{"compound": "BaAg intermetallic", "space_group": "Pnma", "observed": "density 5.68 g/cm³ (FeB type, X-ray diffraction)", "method": "r2SCAN meta-GGA", "D_calc [g/cm3]": 5.63, "energy relative to competing phases [meV per atom]": -29, "cohesive energy [eV atom⁻¹]": 2.72, "electronic DOS g(EF) [per eV per atom]": 0.66}
{"compound": "antiperovskite SnSr3O", "observed": "density 4.78 g/cm³ (perovskite type)", "method": "GGA-PBE", "D_calc [g/cm3]": 4.77, "energy relative to competing phases [meV per atom]": -44, "cohesive energy [eV atom⁻¹]": 3.73, "electronic DOS g(EF) [per eV per atom]": 0.01}
{"compound": "LaRuSi3", "space_group": "I4mm", "method": "r2SCAN meta-GGA", "D_calc [g/cm3]": 5.95, "energy relative to competing phases [meV per atom]": 3, "cohesive energy [eV atom⁻¹]": 5.57, "electronic DOS g(EF) [per eV per atom]": 0.36}
{"compound": "Ta2SiB2", "space_group": "Pmmn", "method": "r2SCAN+rVV10", "D_calc [g/cm3]": 12.00, "energy relative to competing phases [meV per atom]": 30, "cohesive energy [eV atom⁻¹]": 7.53, "electronic DOS g(EF) [per eV per atom]": 0.18}
{"compound": "FePS", "space_group": "P21/c", "observed": "density 4.84 g/cm³ (arsenopyrite type, 298 K, X-ray density)", "method": "r2SCAN meta-GGA", "D_calc [g/cm3]": 4.99, "energy relative to competing phases [meV per atom]": -22, "cohesive energy [eV atom⁻¹]": 4.17}
{"compound": "Ba2H3I", "space_group": "P-3m1", "method": "r2SCAN meta-GGA", "D_calc [g/cm3]": 4.71, "energy relative to competing phases [meV per atom]": -13, "cohesive energy [eV atom⁻¹]": 3.11}
{"compound": "Ge9As", "space_group": "P3m1", "method": "r2SCAN+rVV10", "D_calc [g/cm3]": 5.41, "energy relative to competing phases [meV per atom]": 80, "cohesive energy [eV atom⁻¹]": 3.89, "electronic DOS g(EF) [per eV per atom]": 0.17}
{"compound": "TlPb2BrCl6", "space_group": "P21/m", "method": "r2SCAN+rVV10", "D_calc [g/cm3]": 5.36, "energy relative to competing phases [meV per atom]": 34, "cohesive energy [eV atom⁻¹]": 2.96}
{"compound": "C15 CaAl2", "space_group": "Fd-3m", "observed": "density 2.405 g/cm³ (X-ray density)", "method": "GGA-PBE", "D_calc [g/cm3]": 2.43, "energy relative to competing phases [meV per atom]": -31, "cohesive energy [eV atom⁻¹]": 3.25, "electronic DOS g(EF) [per eV per atom]": 0.45}
{"compound": "GdMo2SbO9", "space_group": "C2/c", "method": "r2SCAN meta-GGA", "D_calc [g/cm3]": 4.93, "energy relative to competing phases [meV per atom]": -6, "cohesive energy [eV atom⁻¹]": 5.71}
{"compound": "FeCoNi2P2", "space_group": "P21/m", "method": "r2SCAN meta-GGA", "D_calc [g/cm3]": 7.51, "cohesive energy [eV atom⁻¹]": 4.67, "electronic DOS g(EF) [per eV per atom]": 0.372}
{"compound": "sodium scandium bromide (Na3ScBr6)", "space_group": "C2", "method": "r2SCAN+rVV10", "D_calc [g/cm3]": 3.45, "energy relative to competing phases [meV per atom]": 13, "cohesive energy [eV atom⁻¹]": 3.49}
{"compound": "lutetium indium selenide (Lu3InSe6)", "space_group": "Fdd2", "method": "GGA-PBEsol", "D_calc [g/cm3]": 7.08}
{"compound": "lutetium platinum silicide (LuPt2Si2)", "space_group": "P4/nmm", "method": "r2SCAN meta-GGA", "D_calc [g/cm3]": 12.33, "energy relative to competing phases [meV per atom]": -16, "cohesive energy [eV atom⁻¹]": 6.09, "electronic DOS g(EF) [per eV per atom]": 0.45}
{"compound": "BaAlO4B", "space_group": "Cccm", "method": "r2SCAN meta-GGA", "D_calc [g/cm3]": 3.60, "energy relative to competing phases [meV per atom]": 13, "cohesive energy [eV atom⁻¹]": 6.41}
{"compound": "magnesium palladium antimonide (Mg3Pd13Sb2)", "space_group": "I4/mmm", "method": "r2SCAN meta-GGA", "D_calc [g/cm3]": 9.45, "energy relative to competing phases [meV per atom]": 73, "cohesive energy [eV atom⁻¹]": 3.96, "electronic DOS g(EF) [per eV per atom]": 0.33}
{"compound": "potassium sodium magnesium hydride (KNaMg2H6)", "space_group": "R32", "method": "r2SCAN meta-GGA", "D_calc [g/cm3]": 1.63, "cohesive energy [eV atom⁻¹]": 2.26}
{"compound": "ZrCu2GeS4", "space_group": "Pm", "method": "GGA-PBE", "D_calc [g/cm3]": 4.62, "energy relative to competing phases [meV per atom]": 26, "cohesive energy [eV atom⁻¹]": 4.39}
{"compound": "ordered Sr0.2Ca0.8O", "space_group": "C2/m", "method": "r2SCAN meta-GGA", "D_calc [g/cm3]": 3.77, "energy relative to competing phases [meV per atom]": 20, "cohesive energy [eV atom⁻¹]": 5.58}
{"compound": "hexagonal Cu5Gd", "method": "r2SCAN meta-GGA", "D_calc [g/cm3]": 8.95, "cohesive energy [eV atom⁻¹]": 4.08, "electronic DOS g(EF) [per eV per atom]": 0.57}
{"compound": "nickel silver germanide (Ni17Ag6Ge3)", "space_group": "P-1", "method": "r2SCAN meta-GGA", "D_calc [g/cm3]": 9.53, "energy relative to competing phases [meV per atom]": 108, "cohesive energy [eV atom⁻¹]": 4.16, "electronic DOS g(EF) [per eV per atom]": 0.80}
{"compound": "Sr3Sn4Se7", "space_group": "P21/c", "method": "r2SCAN+rVV10", "D_calc [g/cm3]": 5.28, "energy relative to competing phases [meV per atom]": 21, "cohesive energy [eV atom⁻¹]": 4.03}
{"compound": "ordered CoGa0.5Al0.5", "space_group": "Fm-3m", "method": "r2SCAN meta-GGA", "D_calc [g/cm3]": 7.74, "cohesive energy [eV atom⁻¹]": 4.33, "electronic DOS g(EF) [per eV per atom]": 0.213}
{"compound": "brannerite-type magnesium metavanadate", "method": "r2SCAN meta-GGA", "D_calc [g/cm3]": 3.65, "energy relative to competing phases [meV per atom]": 13, "cohesive energy [eV atom⁻¹]": 5.78}
{"compound": "SrCa7O8", "space_group": "Fm-3m", "method": "r2SCAN+rVV10", "D_calc [g/cm3]": 3.66, "energy relative to competing phases [meV per atom]": 19, "cohesive energy [eV atom⁻¹]": 5.75}
{"compound": "nickel boride (Ni4B3)", "space_group": "C2/c", "observed": "density 7.43 g/cm³ (monoclinic, theoretical density from lattice)", "method": "r2SCAN meta-GGA", "D_calc [g/cm3]": 7.60, "energy relative to competing phases [meV per atom]": -16, "cohesive energy [eV atom⁻¹]": 5.57, "electronic DOS g(EF) [per eV per atom]": 0.38}
{"compound": "lithium copper oxide (LiCuO2)", "space_group": "C2/m", "method": "r2SCAN+rVV10", "D_calc [g/cm3]": 4.66, "cohesive energy [eV atom⁻¹]": 4.15}
{"compound": "NbMoAs2S4", "space_group": "R3m", "method": "r2SCAN meta-GGA", "D_calc [g/cm3]": 4.56, "energy relative to competing phases [meV per atom]": 51, "cohesive energy [eV atom⁻¹]": 4.47, "electronic DOS g(EF) [per eV per atom]": 0.30}
{"compound": "Pt5SiSb2", "space_group": "I4/mcm", "method": "r2SCAN meta-GGA", "D_calc [g/cm3]": 13.87, "energy relative to competing phases [meV per atom]": 308, "cohesive energy [eV atom⁻¹]": 4.99, "electronic DOS g(EF) [per eV per atom]": 0.32}
{"compound": "cerium cobalt silicide (CeCo2Si2)", "space_group": "I4/mmm", "method": "r2SCAN meta-GGA", "D_calc [g/cm3]": 6.84, "energy relative to competing phases [meV per atom]": -75, "cohesive energy [eV atom⁻¹]": 5.25, "electronic DOS g(EF) [per eV per atom]": 0.86}
{"compound": "ThCo2B2C", "space_group": "I4/mmm", "method": "r2SCAN meta-GGA", "D_calc [g/cm3]": 9.46, "energy relative to competing phases [meV per atom]": 10, "cohesive energy [eV atom⁻¹]": 6.32, "electronic DOS g(EF) [per eV per atom]": 0.21}
{"compound": "B33 NiHf", "space_group": "Cmcm", "method": "r2SCAN meta-GGA", "D_calc [g/cm3]": 12.32, "energy relative to competing phases [meV per atom]": -76, "cohesive energy [eV atom⁻¹]": 6.01, "electronic DOS g(EF) [per eV per atom]": 0.56}